Calculated properties

amorphous InGaZnO_x (In/Ga/Zn molar ratio 2/3/1), Ga atom (bonded to 4 O; to 5 O without the defect; 2.36 Å from the defect) at an O vacancy (charge 0; the missing O was bonded to 2 In and 2 Ga; nearest metals In at 1.9 Å, Ga at 1.9 Å, Ga at 2.4 Å, In at 2.4 Å and In at 3.6 Å); HSE06 on r2SCAN geometries (remark: such values missed their lab check; a learned potential made the glass); quadrupole coupling C_Q of ⁷¹Ga 14.2 MHz
amorphous InGaZnO_x (In/Ga/Zn molar ratio 1/4/1), Ga atom (bonded to 5 O; 3.13 Å from the defect) at an O vacancy (charge +2; the missing O was bonded to 1 In, 1 Ga and 1 Zn; nearest metals Ga at 2.0 Å, Zn at 2.3 Å, In at 2.8 Å, Ga at 3.1 Å and Zn at 3.1 Å); HSE06 on r2SCAN geometries (remark: such values missed their lab check; a learned potential made the glass; includes a lasting rearrangement of the glass); quadrupole coupling C_Q of ⁷¹Ga 16.8 MHz
amorphous oxide of In and Ga in the atomic ratio 1:1, Ga atom (bonded to 4 O at 1.83 to 1.95 Å), pristine structure from quench run 5; LAK on r2SCAN geometries (remark: such values missed their lab check; a learned potential made the glass); quadrupole coupling C_Q of ⁷¹Ga -26.3 MHz
amorphous InGaZnO_x (In/Ga/Zn molar ratio 1/3/2), Ga atom (bonded to 4 O at 1.84 to 1.91 Å), pristine structure from quench run 8; r2SCAN with semicore states (remark: such values missed their lab check; a learned potential made the glass); quadrupole coupling C_Q of ⁷¹Ga 19.7 MHz
amorphous oxide of Ga and Zn in the atomic ratio 2:1, Ga atom (bonded to 4 O; 3.11 Å from the defect) at an O vacancy (charge 0; the missing O was bonded to 2 Ga and 1 Zn; nearest metals Ga at 1.4 Å, Ga at 1.6 Å, Zn at 2.4 Å, Ga at 3.1 Å and Ga at 3.3 Å); r²SCAN (remark: such values missed their lab check; a learned potential made the glass); quadrupole coupling C_Q of ⁷¹Ga -8.0 MHz; field-gradient asymmetry η 0.23
amorphous oxide of In and Ga in the atomic ratio 3:1, Ga atom (bonded to 4 O; to 5 O without the defect; 2.39 Å from the defect) at an O vacancy holding two H (charge +2; as one H on metal and a hydroxyl; the missing O was bonded to 2 In and 2 Ga; nearest metals Ga at 1.8 Å, In at 2.4 Å, Ga at 2.4 Å, In at 2.4 Å and Ga at 3.4 Å); r²SCAN (remark: such values missed their lab check; a learned potential made the glass); quadrupole coupling C_Q of ⁷¹Ga -18.5 MHz; field-gradient asymmetry η 0.39
amorphous Ga-Zn oxide (Ga:Zn = 1:1), Ga atom (bonded to 4 O; 3.90 Å from the defect) at an O vacancy (charge +2; the missing O was bonded to 2 Ga and 1 Zn; nearest metals Zn at 1.6 Å, Ga at 2.2 Å, Ga at 2.6 Å, Zn at 3.2 Å and Ga at 3.3 Å); HSE06 on r2SCAN geometries (remark: such values missed their lab check; a learned potential made the glass; includes a lasting rearrangement of the glass; the sign means little, as η is near 1); quadrupole coupling C_Q of ⁷¹Ga -14.1 MHz
amorphous In-Ga oxide (In:Ga = 1:5), Ga atom (bonded to 5 O at 1.88 to 2.05 Å), defect-free, quenched sample 4; LAK on r2SCAN geometries (remark: such values missed their lab check; a learned potential made the glass); quadrupole coupling C_Q of ⁷¹Ga -18.4 MHz